Computed values

At the GGA-PBE level, HfMoSi (space group F-43m) shows a ρ of 8.59 g/cc, an energy relative to competing phases of 1065 meV/atom, a cohesive energy of 5.39 eV/atom and an electronic density of states at the Fermi level N(EF) of 0.68 per eV per atom.
At the r²SCAN level, CaO6SrZr2 (space group Pmn21) shows an atomic volume of 13 Å3/atom.